DFT results

transition-state theory on HSE06-D3(BJ)//r²SCAN+rVV10 run on methyl-functionalized amorphous SiO2 (model of SiOCH) with 2.8 Si-CH3/nm² and 1.4 OH/nm², tricarbonyl(trimethylenemethane)ruthenium adsorbed on a full inhibitor layer of butanoic acid (bound by nPrCOOH + OH* → C4H7O2* + H2O; 0.7 per nm²), 1.45 nm² surface unit cell (remark: not checked against measurements; one patch of a glass that a learned potential made; the slab may have a lower form; with estimated vibrations) finished: log10 of the rate constant of molecular desorption in s⁻¹ (150 °C) = 11.3, log10 of the rate constant of molecular desorption in s⁻¹ (250 °C) = 12.6
transition-state theory on optB88-vdW//r²SCAN+rVV10 run on pristine Ru(0001), HfCl4 adsorbed on a full inhibitor layer of acetic acid (bound by AcOH → C2H3O2* + ½ H2; 7.6 per nm²), 1.57 nm² surface unit cell (remark: not checked against measurements; with estimated vibrations) finished: log10 of the rate constant of molecular desorption in s⁻¹ (150 °C) = 12.2, log10 of the rate constant of molecular desorption in s⁻¹ (250 °C) = 13.0